Computed values

BiClTe on Bi2Te3 was studied in HSE06 with r²SCAN's spin-orbit shift, where its theoretical E$_g$(BiClTe) equals 1.54 eV.
ZrSeS on Bi2Te2S was studied in HSE06 with r²SCAN's spin-orbit shift, where its theoretical E$_g$(ZrSeS) equals 1.38 eV.
Within HSE06 with r²SCAN's spin-orbit shift, the 2D heterostructure hafnium disulfide/Bi$_2$Te$_2$S is found to have a theoretical E$_g$(HfS$_2$) of 2.01 eV.
Within HSE06 with r²SCAN's spin-orbit shift, the 2D heterostructure tin monosulfide/PbBi$_2$Te$_4$ is found to have a theoretical E$_g$(SnS) of 2.13 eV.
Within HSE06 with r²SCAN's spin-orbit shift, the 2D heterostructure tin monosulfide/bismuth telluride (remark: unreliable, as it has next to no gap) is found to have a theoretical E$_g$(SnS) of 2.13 eV.
the 2D heterostructure yttrium oxybromide/Bi$_2$Te$_2$S was studied in HSE06 with r²SCAN's spin-orbit shift, where its theoretical E$_g$(YOBr) equals 5.89 eV.
MoSSe on Bi2Te3 was studied in HSE06 with r²SCAN's spin-orbit shift, where its theoretical E$_g$(MoSSe) equals 1.94 eV.